| Compound | Symmetry | System | Theory | Formation energy [eV per atom] |
|---|---|---|---|---|
| FeBiSrBaO₆ | F4̄3m | - | r2SCAN+U | -2.16 |
| BiCoO₅As | P1̄ | - | r2SCAN+U | -1.48 |
| YV0.25Al0.75O3 | Pnma | random alloy | r2SCAN+U | -3.61 |
| ScGeTe₄ | Cmc2₁ | - | r2SCAN+rVV10 | -0.57 |
| Y₈C₃O | R3̄m | - | r2SCAN+rVV10 | -0.85 |
| Nb₁.₅V₁.₅B₂ | P4/mbm | random solid solution | r²SCAN | -0.68 |
| (TiₓV₁₋ₓ)₂GaC (x = 0.25) | P6₃/mmc | random solid solution | r²SCAN | -0.65 |
| Cu₂Cd₀.₆₂₅Zn₀.₃₇₅GeS₄ | Pmn2₁ | random solid solution | r²SCAN | -0.53 |
| Sn0.952Cr0.048Se2 | P-3m1 | random alloy | r2SCAN+rVV10 | -0.45 |
| MnₓSc₁₋ₓPd (x = 0.25) | Pm3̄m | random solid solution | r²SCAN | -0.80 |
| CoPO₃F·3H₂O | P1̄ | - | r2SCAN+U+rVV10 | -1.57 |
| ordered AgGaSe₀.₅S₁.₅ | C2 | - | r²SCAN | -0.61 |
| (TaₓV₁₋ₓ)₂GaC (x = 0.25) | P6₃/mmc | random solid solution | r²SCAN | -0.57 |
| Sr2Ag2NiO2Se2 | I4/mmm | - | r²SCAN | -1.50 |
| CaCu5-type Cu₅Eu | - | - | r²SCAN | -0.11 |
| RhCaSrSi | R3m | - | r2SCAN+rVV10 | -0.59 |